At the r2SCAN+rVV10 level, Cs₂RbCa₂Cl₇ (I4/mmm, No. 139) shows a mean Bader basin volume (Cs) of 39.5 Å³, a mean Bader basin volume (Rb) of 30.8 Å³, a mean Bader basin volume (Ca) of 12.5 Å³ and a mean Bader basin volume (Cl) of 35.3 Å³.

At the r2SCAN level, Rb5Hg19 (I4/m) shows a formation energy of -0.2 eV/atom.

At the r2SCAN level, RbLi₆SbO₆ (R3̄m, No. 166) shows a distance to the next valence band of 0.33 eV.

According to r2SCAN, BaAlGe (P6̄m2, No. 187) has a width of hyperbolic range of 0.15 eV and a mean interband ε2 from 800 to 2500 nm of 7.3.

According to r2SCAN, ScMg2Rh (P4mm) has a unscreened plasma energy of free electrons of 4.25 eV, a least unscreened plasma energy over polarisations of 3.81 eV, a lowest plasmon of 11.22 eV, a plasmonic quality −ε1/ε2 at 633 nm of 0.28, a sunlight absorbed by an opaque piece of 39 % and a daylight through a 10 nm film of 32 %.

At the r2SCAN+U shifted to the HSE06 gap level, CsBaMnO₄ (Pnma, No. 62) shows a refractive index at 589 nm (along a) of 1.97, a refractive index at 589 nm (along b) of 1.98 and a refractive index at 589 nm (along c) of 1.97.

At the r2SCAN level, Mo₂CoPt (Pmm2, No. 25) shows a sizes of spin moments (with spin-orbit coupling, Co) of 1.50 μB.

At the r2SCAN+U shifted to the HSE06 gap level, KTl₂CeCl₆ (P2₁/c, No. 14) shows a refractive index at long wavelengths of 1.69, an electronic permittivity of 2.85, a refractive index at 589 nm of 1.71, a birefringence at long wavelengths of 0.018, a birefringence at 589 nm of 0.019 and a Abbe number of 47.

At the r2SCAN shifted to the HSE06 gap level, Tl₃B₃Se₁₀ (P1̄, No. 2) shows a computed onset above band gap of 0.16 eV, an onset of direct absorption at 10 per μm of 2.54 eV, a direct absorption at 589 nm of 0.00 per μm and an efficiency of an ideal solar cell 0.5 μm thick by direct absorption of 15.9 %.

According to r2SCAN, ZnTiAs₂O₆ (Cm, No. 8) has an energy above hull of 76 meV/atom, a cohesive energy of 4.80 eV/atom and a density of 4.37 g/cm³.

At the r2SCAN+U level, K₄CoMo₄O₁₅ (P1̄, No. 2) shows an electron density of states mass of 11 m_e, an effective density of conduction states at 300 K of 9e+20 per cm³, a distance to the next conduction band of its spin of 0.08 eV, a hole density of states mass of 14 m_e, an effective density of valence states at 300 K of 1.3e+21 per cm³ and a distance to the next valence band of its spin of 0.04 eV.

At the r2SCAN shifted to the HSE06 gap level, RbH₂PO₄·H₂O (P2₁/c, No. 14) shows a refractive index at long wavelengths of 1.50, an electronic permittivity of 2.24, a refractive index at 589 nm of 1.51, a birefringence at long wavelengths of 0.017, a birefringence at 589 nm of 0.018 and a Abbe number of 87.